DFT results

Hf2O2SeS (space group P21), N on O's site; the study of a defect (r2SCAN, against HSE06's band edges); ΔHf of the defect at EF = E_VBM + Eg/2 in its most favorable growth limit: 0.45 eV
Gd₂LuO₁₀Si₂Y (space group P-1, no. 2); HSE; calculated band gap Eg: 6.43 eV
(110) B₂NiTa surface (space group I4₁/amd, no. 141); r²SCAN; workfunction: 4.65 eV
Cu₂MoO₅ (space group C2/m, no. 12); HSE; total magnetic moment per atom: 0.00 μ_B/atom
Be₄CuIr₃ (space group Im-3m, no. 229); r²SCAN; density: 13.31 g/cc; E_compound − E_competing phases: 18 meV atom⁻¹; atomisation energy per atom: 5.58 eV atom⁻¹; DOS at the Fermi level: 0.37 per eV per atom
2H-VSe2 (space group P63/mmc); r2SCAN+rVV10; maximum local magnetic moment: 1.05 μ_B; magnetisation μ0M: 0.00 T; energy change from FM to the most stable non-FM ordering: -2 meV per magnetic atom
As₆CdHfO₂₄Sc₄ (space group Cm, no. 8); r²SCAN; ΔEf: -2.30 eV atom⁻¹
Hg₂Mg (space group P6₃/mmc, no. 194); r2SCAN+rVV10; shear modulus of elasticity: 8 GPa; Young's modulus: 24 GPa
Cu₈P₂S₅ (space group Pmn2₁, no. 31); r²SCAN; ΔEf: -0.20 eV atom⁻¹
W3PtC2 (space group P-6m2); r²SCAN; density: 17.54 g/cc; E_compound − E_competing phases: 51 meV atom⁻¹; atomisation energy per atom: 7.62 eV atom⁻¹; DOS at the Fermi level: 0.26 per eV per atom
Pd16B3 (space group C2/c), (40-1) surface; r²SCAN; workfunction: 5.04 eV
Ni3Pt (space group P2/m); r²SCAN; total magnetic moment per atom: 0.69 μ_B/atom; vs experimental value: Ni0.75Pt0.25 (alloy): saturation moment per atom = 0.44 μB
Au₇CuO₂₄Se₈ (space group P-1, no. 2); optB86b-vdW; ΔEf: -0.52 eV atom⁻¹
Zr5Tl4C4 (space group P-3m1); r²SCAN; total magnetic moment per atom: 0.00 μ_B/atom
CoVO4 (space group Cmcm), element: Co; PBEsol+U+V (U and V by linear response); largest magnetic moment on any atom calculated with PBEsol+U+V: 0.00 μ_B
C₁₀Mo₁₃ (space group Immm, no. 71); r²SCAN; calculated band gap Eg: 0.00 eV
O₁₇Si₈ (space group Pmm2, no. 25); r²SCAN; mean atomic volume: 22.5 Å³ per atom
LiCr2Mo3O12 (space group P-1); HSE; maximum local magnetic moment: 3.07 μ_B; magnetisation μ0M: 0.00 T; energy change from FM to the most stable non-FM ordering: -5 meV per magnetic atom
CuNb₅O₂₀Sc₄ (space group P2/c, no. 13); r²SCAN; maximum local magnetic moment: 1.03 μ_B; magnetisation μ0M: 0.00 T; energy change from FM to the most stable non-FM ordering: -10 meV per magnetic atom
Au₂Cl₃₀Na₈Te₅ (space group P-1, no. 2); HSE; calculated band gap Eg: 3.37 eV
(010) Bi₂La₂NiO₂₄Sr₄Ta₄Zn₃ surface (space group P-1, no. 2), against: InP; band alignment (HSE06, as a correction to r2SCAN); HSE06 CBO vs. InP: 3.55 eV; HSE06 valence band offset (hole barrier) from InP: -0.21 eV; HSE06 limiting barrier height from InP at the most stable surface: -0.21 eV
MgZnO2 (space group Pmmn); r²SCAN; mean atomic volume: 9.5 Å³ per atom
Ag₂CaO₄ (space group I4₁/a, no. 88), neutral point defect V(O); r²SCAN; total magnetic moment change ΔM upon vacancy formation: 0.00 μ_B
BaPt (space group Fm-3m, no. 225); r²SCAN; ΔEf: -0.76 eV atom⁻¹